First-principles data

With r2SCAN, we obtain for bcc Mo symmetric tilt Σ9 (221)/[11̄0] GB with Y solute (Mo substitutional site, 1.1 Å off the boundary plane, 1 solute/0.89 nm²) (remark: this method missed its lab check) a segregation energy from a substitutional site in bulk Mo (negative if bound) of -1.16 eV.